DFT results

According to GGA-PBEsol, Ge1 O4 Si3 Sr12 in Pm, #6 has a mixing enthalpy with respect to Pnma Sr3SiO and Pnma Sr3GeO of 0.008 meV atom⁻¹.